DFT (LDA) predicts that trigonal MnIr₃Al₂ (P-3m1) has a heat of formation of -0.60 eV per atom.
OFR2 predicts that cubic CaMoF₆ (Fm-3m) has a heat of formation of -2.97 eV per atom.